Simulation summary

At the r2SCAN+rVV10 level, a MoSe2 bilayer capped with a WSe2 monolayer and stacked AbA BaB AcA from bottom to top (sites lettered from the bottom, anions in capitals, strained to a common lattice) (remark: not checked against measurements) shows a charge transfer (CT) in electrons from lower layer 1 to upper layer 2 of -0.10 ×10¹² cm⁻² and a charge transfer (CT) in electrons from lower layer 2 to upper layer 3 of 0.46 ×10¹² cm⁻².